Task: estimate the PBE result for BaZnSiO₄ in Cc.
Answer: net magnetic moment μ 0.00 μB per atom

Q: What does r2SCAN+U give for K₃FeF₆ (potassium iron fluoride) in I4/m (remark: the magnetic order is undecided)?
A: The net magnetic moment μ is 0.50 μB per atom.